Relaxed structures from a DFT study of interstitial H near the interface of HfO2 on GaN(0001)

They can include metastable forms and reference structures, such as a clean host or a free molecule. Learned potentials proposed many of the starting structures, and made any amorphous part.

A periodic cell (Ga150H9Hf72N150O146, net moment 1 μB), relaxed in HSE06:
527
Lattice="11.037 11.47 0 -11.92 11.47 0 0.3635 -0.1144 23.3649" pbc="T T T"
N -2.528 2.597 0.076
N 2.568 3.975 0.117
N -0.5 4.721 0.146
N -6.586 6.385 0.123
N 4.891 6.386 0.123
N 1.837 7.023 0.148
N -1.226 7.877 0.092
N -10.482 10.249 0.118
N 0.995 10.253 0.117
N -5.199 11.891 0.087
N 6.279 11.891 0.088
N -2.969 14.071 0.089
N -6.142 14.847 0.085
N 5.33 14.845 0.072
N 2.126 15.445 0.117
N 1.396 18.493 0.147
N -1.669 19.341 0.1
N 0.578 1.581 0.18
N -4.479 8.634 0.21
N 6.999 8.635 0.211
N -7.311 9.344 0.22
N 4.166 9.344 0.221
N 0.13 13.059 0.194
N -0.943 16.192 0.156
N -3.47 5.636 0.262
N -2.147 10.927 0.333
N 9.331 10.925 0.335
N -3.911 17.107 0.275
N -8.251 12.446 0.367
N 3.224 12.447 0.368
Ga 4.373 4.569 0.723
Ga 0.555 8.429 0.703
Ga -2.66 9.078 0.725
Ga 3.93 16.039 0.72
Ga 0.114 19.896 0.705
Ga -3.101 20.546 0.727
Ga -0.74 2.903 0.806
Ga 1.26 5.259 0.803
Ga -1.643 6.112 0.811
Ga -5.637 10.076 0.847
Ga 5.84 10.077 0.847
Ga -8.68 10.594 0.769
Ga 2.797 10.595 0.769
Ga -3.435 12.315 0.79
Ga 8.044 12.314 0.79
Ga -1.186 14.38 0.826
Ga -4.373 15.257 0.782
Ga 7.102 15.255 0.764
Ga 0.819 16.73 0.803
Ga -2.086 17.578 0.829
Ga -4.845 6.858 0.947
Ga 3.555 7.607 0.896
Ga -6.527 13.095 0.873
Ga 4.949 13.095 0.871
Ga -9.671 13.668 0.899
Ga 1.805 13.67 0.902
Ga -5.289 18.33 0.948
Ga 3.114 19.077 0.895
Ga -11.812 11.382 0.99
Ga -0.335 11.386 0.992
N -3.925 3.808 2.729
N 4.443 4.575 2.722
N 0.516 8.395 2.708
N -2.597 9.139 2.726
N 3.998 16.045 2.72
N 0.072 19.86 2.709
N -3.038 20.605 2.728
N -0.784 2.985 2.767
N 1.354 5.315 2.767
N -1.696 6.122 2.758
N 3.577 7.62 2.822
N -5.651 9.975 2.8
N 5.827 9.976 2.8
N -8.747 10.665 2.762
N 2.73 10.666 2.762
N -3.451 12.234 2.756
N 8.028 12.234 2.757
N -6.539 13.01 2.805
N 4.935 13.008 2.804
N -9.646 13.725 2.834
N 1.827 13.727 2.837
N -1.242 14.472 2.794
N -4.345 15.285 2.756
N 0.914 16.787 2.766
N -2.143 17.571 2.783
N 3.137 19.089 2.822
N -4.811 6.853 2.851
N -0.374 11.415 2.888
N -5.256 18.326 2.852
N -0.813 22.879 2.887
Ga -2.573 2.543 3.401
Ga 2.695 4.058 3.404
Ga -0.403 4.797 3.404
Ga -3.451 5.58 3.421
Ga 4.888 6.333 3.43
Ga 1.795 7.103 3.4
Ga -1.252 7.901 3.378
Ga -4.346 8.664 3.412
Ga 7.131 8.665 3.413
Ga -7.42 9.417 3.405
Ga 4.058 9.418 3.405
Ga -10.495 10.135 3.426
Ga 0.983 10.139 3.426
Ga -2.169 10.914 3.413
Ga 9.31 10.912 3.413
Ga -5.207 11.743 3.429
Ga 6.271 11.744 3.429
Ga -8.307 12.447 3.408
Ga 3.167 12.447 3.408
Ga -3.018 14.006 3.411
Ga -6.123 14.805 3.394
Ga 5.348 14.803 3.39
Ga 2.253 15.529 3.404
Ga -0.836 16.271 3.413
Ga -3.9 17.058 3.43
Ga 4.448 17.803 3.429
Ga 1.355 18.573 3.4
Ga -1.695 19.364 3.383
Ga 0.511 1.741 3.461
Ga 0.063 13.217 3.465
H -2.143 4.299 4.317
N 5.364 14.779 5.348
N 0.5 1.759 5.403
N 2.711 4.063 5.365
N -0.369 4.821 5.395
N -3.478 5.604 5.397
N 4.912 6.353 5.377
N 1.816 7.113 5.365
N -1.261 7.886 5.353
N 7.132 8.646 5.37
N -4.348 8.651 5.369
N -7.431 9.404 5.364
N 4.048 9.404 5.364
N 0.955 10.157 5.382
N -2.153 10.925 5.368
N 9.327 10.92 5.368
N -5.216 11.71 5.372
N 6.26 11.705 5.372
N -8.315 12.458 5.36
N 3.162 12.458 5.36
N 0.058 13.23 5.405
N -3.019 13.996 5.375
N 8.455 13.978 5.393
N -6.112 14.779 5.35
N 2.265 15.534 5.365
N -0.828 16.286 5.378
N -3.906 17.062 5.381
N 4.466 17.824 5.376
N 1.371 18.58 5.365
N -1.703 19.353 5.355
N 0.514 21.626 5.381
Ga 2.279 2.267 5.981
Ga -0.813 3.036 6.041
Ga 4.479 4.571 5.991
Ga 1.394 5.335 6.015
Ga -1.696 6.111 6.018
Ga -4.811 6.881 6.013
Ga 6.68 6.869 6.007
Ga 3.584 7.628 5.998
Ga 0.495 8.38 6.016
Ga -2.587 9.149 6.021
Ga 8.893 9.145 6.021
Ga -5.67 9.923 6
Ga 5.808 9.917 6
Ga -8.755 10.674 5.996
Ga 2.724 10.674 5.996
Ga -0.383 11.435 5.996
Ga 11.095 11.433 5.996
Ga -3.456 12.208 6.013
Ga 8.019 12.19 6.021
Ga -6.546 12.982 5.969
Ga 4.932 12.981 5.969
Ga 1.836 13.737 5.981
Ga -1.26 14.511 6.032
Ga -4.344 15.274 5.995
Ga 7.128 15.272 6.003
Ga 4.034 16.042 5.991
Ga 0.935 16.8 6.007
Ga -2.139 17.573 6.01
Ga 3.138 19.098 5.998
Ga 0.053 19.85 6.017
N 2.279 2.269 7.927
N 4.489 4.571 7.935
N -5.677 9.912 7.95
N -8.762 10.676 7.944
N 2.717 10.676 7.944
N -0.384 11.452 7.949
N 11.094 11.452 7.949
N -6.536 12.965 7.91
N 4.942 12.964 7.91
N 1.838 13.739 7.927
N -4.335 15.269 7.948
N 4.047 16.041 7.934
N -0.808 3.045 8.011
N 1.383 5.334 7.981
N -1.703 6.103 7.979
N -4.807 6.877 7.974
N 6.675 6.873 7.968
N 3.579 7.626 7.962
N 0.486 8.382 7.976
N -2.587 9.155 7.98
N 8.891 9.154 7.98
N 5.802 9.91 7.95
N -3.454 12.194 7.967
N 8.024 12.189 7.973
N -1.251 14.516 8.006
N 7.142 15.268 7.953
N 0.938 16.802 7.975
N -2.145 17.572 7.974
N 3.136 19.096 7.961
N 0.044 19.852 7.975
Ga 2.729 4.046 8.546
Ga -8.301 12.47 8.535
Ga 3.177 12.47 8.535
Ga -6.113 14.744 8.533
Ga 5.363 14.743 8.536
Ga 2.285 15.518 8.543
Ga 0.533 1.748 8.594
Ga -0.384 4.847 8.637
Ga -3.479 5.596 8.584
Ga 4.905 6.355 8.593
Ga 1.82 7.122 8.607
Ga -1.283 7.883 8.645
Ga -4.354 8.664 8.634
Ga 7.125 8.661 8.632
Ga -7.435 9.409 8.593
Ga 4.043 9.409 8.594
Ga 0.941 10.182 8.562
Ga -2.126 10.928 8.635
Ga 9.354 10.925 8.638
Ga -5.23 11.687 8.583
Ga 6.246 11.684 8.585
Ga 0.09 13.219 8.591
Ga -3.029 13.974 8.581
Ga 8.449 13.972 8.582
Ga -0.827 16.316 8.636
Ga -3.918 17.065 8.582
Ga 4.461 17.825 8.595
Ga 1.376 18.59 8.604
Ga -1.725 19.35 8.642
Ga 0.499 21.652 8.561
N 2.762 4.036 10.482
N -3.502 5.587 10.534
N -7.45 9.415 10.549
N 4.028 9.416 10.549
N 0.935 10.197 10.496
N -5.222 11.67 10.528
N 6.256 11.67 10.53
N -8.279 12.478 10.459
N 3.199 12.478 10.46
N -6.107 14.723 10.459
N 5.371 14.723 10.461
N 2.319 15.507 10.48
N -3.943 17.057 10.532
N 0.493 21.667 10.496
N 0.564 1.763 10.566
N -0.376 4.855 10.648
N 4.877 6.354 10.559
N 1.797 7.118 10.59
N -1.291 7.881 10.602
N -4.365 8.676 10.587
N 7.114 8.675 10.585
N -2.101 10.935 10.599
N 9.378 10.934 10.601
N 0.122 13.234 10.564
N -3.03 13.953 10.552
N 8.448 13.952 10.554
N -0.818 16.325 10.646
N 4.435 17.824 10.561
N 1.355 18.587 10.588
N -1.733 19.35 10.601
Ga -4.373 15.254 11.05
Ga 2.368 2.266 11.124
Ga -0.807 3.026 11.068
Ga 4.524 4.527 11.116
Ga 1.466 5.279 11.131
Ga -4.814 6.893 11.143
Ga 6.665 6.892 11.143
Ga 0.468 8.45 11.118
Ga -8.773 10.718 11.081
Ga 2.705 10.718 11.081
Ga 1.925 13.737 11.122
Ga -1.249 14.496 11.067
Ga 7.105 15.254 11.051
Ga 4.081 15.997 11.116
Ga 1.023 16.749 11.13
Ga 0.026 19.919 11.117
Ga 3.564 7.655 11.189
Ga -0.342 11.45 11.249
Ga -3.48 12.138 11.162
Ga 7.999 12.137 11.162
Ga -6.526 12.96 11.159
Ga 4.952 12.96 11.16
Ga 3.121 19.126 11.188
Ga -1.778 6.121 11.294
Ga -2.601 9.16 11.336
Ga 8.877 9.158 11.336
Ga -5.709 9.939 11.265
Ga 5.77 9.938 11.265
Ga 11.137 11.449 11.25
Ga -2.219 17.591 11.294
O -0.885 2.788 12.917
O 2.053 5.271 12.944
H 8.853 9.249 12.891
H -2.626 9.253 12.891
O -8.979 11.029 12.863
O 2.5 11.029 12.864
O -1.327 14.258 12.916
O -4.409 15.15 12.919
O 7.07 15.15 12.921
O -7.127 15.693 12.942
O 4.35 15.693 12.942
O 1.61 16.742 12.943
O 2.497 2.394 13.018
O -5.074 6.89 12.985
O 6.405 6.89 12.985
O 0.634 8.629 12.991
O -6.559 12.742 12.96
O 4.921 12.742 12.962
O 2.054 13.865 13.017
O 0.191 20.099 12.989
O 0.332 0.084 13.121
O -2.213 6.242 13.069
O 3.392 7.864 13.074
O -5.835 9.92 13.125
O 5.645 9.919 13.125
O -0.11 11.555 13.12
O -3.616 12.08 13.084
O 7.863 12.079 13.085
O -2.654 17.713 13.068
O 2.95 19.335 13.073
Hf 1.536 7.05 13.891
Hf -3.109 13.939 13.894
Hf 8.37 13.939 13.895
Hf 1.093 18.52 13.891
Hf 0.693 1.933 13.981
Hf 0.251 13.404 13.98
Hf -5.051 5.095 14.085
Hf -5.491 16.565 14.085
Hf -6.34 8.037 14.18
Hf 5.14 8.036 14.181
Hf -8.006 12.297 14.166
Hf 3.473 12.297 14.167
Hf 3.336 4.344 14.333
Hf -10.253 10.205 14.332
Hf 1.225 10.205 14.333
Hf 2.893 15.814 14.332
O 4.7 6.032 14.611
Hf -4.603 11.086 14.613
Hf 6.876 11.086 14.613
O 4.257 17.503 14.611
O -0.037 5.993 14.689
O -0.48 17.464 14.689
O -2.49 4.096 15.046
Hf -2.048 6.189 15.005
O -4.669 9.011 14.983
O 6.81 9.011 14.985
O -2.933 15.567 15.045
Hf -2.49 17.66 15.004
O -10.047 12.28 15.146
O 1.431 12.281 15.146
O 1.479 3.417 15.195
O -8.401 10.461 15.168
O 3.077 10.461 15.17
O 1.036 14.887 15.195
O -1.02 1.836 15.359
O 2.416 5.916 15.422
O -1.462 13.308 15.358
O 3.528 14.002 15.45
O 1.973 17.386 15.422
O 1.447 8.289 15.473
O -6.354 11.855 15.545
O 5.125 11.855 15.546
O -4.181 13.178 15.495
O 7.297 13.177 15.496
O -7.95 14.002 15.451
O 1.005 19.759 15.472
O -4.045 6.288 15.556
O -4.488 17.759 15.556
O -0.155 10.168 15.796
O -5.899 15.559 15.776
O 5.579 15.559 15.777
O -0.596 21.637 15.796
O -2.942 10.74 15.868
O 8.537 10.74 15.869
O -7.195 8.382 16.105
O 4.285 8.383 16.106
O -1.792 7.946 16.223
O -2.234 19.416 16.223
Hf 0.698 4.955 16.327
Hf 0.255 16.426 16.328
Hf -3.64 8.874 16.661
Hf 7.838 8.874 16.662
Hf -1.203 11.656 16.674
Hf 10.276 11.655 16.675
Hf -5.904 13.693 16.696
Hf 5.576 13.693 16.696
Hf -2.1 3.145 16.893
O -1.497 5.27 16.855
Hf -7.29 10.388 16.857
Hf 4.189 10.388 16.858
Hf -2.544 14.616 16.892
O -1.942 16.741 16.855
Hf 2.982 7.125 17.003
Hf -9.391 13.688 17.042
Hf 2.087 13.688 17.041
Hf 2.54 18.596 17.003
O -5.251 10.164 17.146
O 6.228 10.163 17.149
Hf -0.002 8.589 17.168
Hf -0.444 20.059 17.167
O 4.656 5.865 17.316
O 4.213 17.334 17.315
O 2.434 4.349 17.356
Hf -4.799 5.461 17.411
O 1.991 15.818 17.355
Hf -5.239 16.931 17.412
O 0.845 1.216 17.547
O 0.736 6.602 17.498
O 0.402 12.691 17.546
O 0.294 18.073 17.498
O -0.101 3.616 17.615
O -4.375 14.921 17.569
O 7.104 14.921 17.569
O -0.548 15.093 17.621
O -8.37 11.99 17.71
O 3.108 11.99 17.71
O -4.562 7.501 17.887
O 6.921 7.5 17.889
O 2.064 8.897 17.862
O 1.622 20.368 17.861
O -2.113 12.917 18.03
O 9.366 12.916 18.031
O -7.494 14.297 18.102
O 3.984 14.296 18.1
O -0.85 10.204 18.183
O -1.291 21.671 18.185
O -5.803 12.391 18.348
O 5.675 12.39 18.348
O -3.283 9.578 18.671
O 8.197 9.578 18.674
Hf 3.83 4.733 18.8
O -3.067 5.799 18.823
Hf 3.387 16.202 18.799
O -3.51 17.264 18.827
Hf -1.101 5.625 18.859
O -7.062 9.849 18.852
O 4.417 9.852 18.854
Hf -1.545 17.089 18.862
O 3.07 6.718 19.071
O -1.027 7.65 19.113
O 2.626 18.186 19.071
O -1.476 19.115 19.118
Hf 0.051 2.265 19.194
Hf -5.102 10.568 19.169
Hf 6.378 10.568 19.171
Hf -0.39 13.737 19.196
O -6.051 16.313 19.243
O 5.426 16.314 19.241
O 2.128 2.742 19.327
O 1.686 14.216 19.329
O -1.403 3.725 19.645
Hf -7.579 12.62 19.615
Hf 3.901 12.619 19.614
Hf -3.579 7.592 19.712
Hf -8.626 8.919 19.718
Hf 2.854 8.918 19.718
O -1.845 15.193 19.653
Hf -4.016 19.06 19.713
Hf -1.83 10.479 19.948
Hf 9.649 10.478 19.95
O -0.069 0.562 20.305
O -0.512 12.033 20.305
O -5.045 8.913 20.436
O 6.435 8.911 20.436
O -9.14 10.698 20.372
O 2.336 10.696 20.373
O -3.557 11.637 20.432
O 7.922 11.637 20.433
O -6.199 11.533 20.739
O 5.28 11.534 20.741
O -6.364 13.974 20.694
O 5.114 13.974 20.689
O 1.367 5.117 20.776
O 0.921 16.588 20.782
O 1.357 7.889 20.856
O 0.913 19.36 20.855
O 3.91 4.702 20.955
O -2.437 8.737 20.985
O 3.466 16.173 20.953
O -2.879 20.208 20.989
O -1.409 5.902 21.066
O -7.477 7.922 21.131
O 4.003 7.921 21.132
O -1.853 17.369 21.073
O -4.594 6.46 21.179
O -0.322 9.868 21.247
Hf -5.759 15.876 21.151
Hf 5.717 15.877 21.15
O -5.033 17.929 21.181
O 0.195 2.847 21.291
Hf -0.635 7.833 21.292
O -8.961 12.948 21.323
O 2.514 12.947 21.323
O -0.245 14.315 21.296
O -3.984 14.881 21.282
O 7.493 14.884 21.276
Hf -1.079 19.3 21.297
O -0.764 21.338 21.252
Hf 2.14 3.34 21.436
Hf 2.643 6.437 21.442
Hf 1.699 14.811 21.437
Hf 2.2 17.908 21.44
Hf -4.82 12.809 21.499
Hf 6.659 12.811 21.5
Hf -10.477 11.411 21.617
Hf 1.001 11.412 21.616
Hf -1.48 3.927 21.674
Hf -1.92 15.395 21.682
Hf -5.699 8.023 22.069
Hf 5.78 8.022 22.069
H -3.215 5.763 22.64
H -1.676 10.811 22.69
H 9.802 10.808 22.692
H -7.942 12.437 22.716
H 3.532 12.439 22.717
H -3.651 17.229 22.651
